Within DD-RSH-CAM, a Sb substitutional on Ba (SbBa) in tetragonal BaTiO3 (space group P4mm, #99) (remark: the perfect host is probably unstable at 0 K; this charge state isn't settled) is found to have a d_min(Sb–O), q = +3 of 1.97 Å, a Δr(Sb) from the lattice site, q = +3 of 0.97 Å, a d_min(Sb–O), q = +1 of 2.10 Å and a Δr(Sb) from the lattice site, q = +1 of 0.77 Å.